Computed values

With r2SCAN, we obtain for Pb₂CdSn₂S₅ (No. 166) a volume of 24.5 Å³ per atom.
With r2SCAN, we obtain for Li₄CaSc₃ (No. 65) a volume of 23.5 Å³ per atom.
With HSE06, we obtain for CsPdCl₃ (No. 72) a volume of 33.7 Å³ per atom.
With PBEsol, we obtain for ScNi4Au (F-43m) a volume of 12.7 Å³ per atom.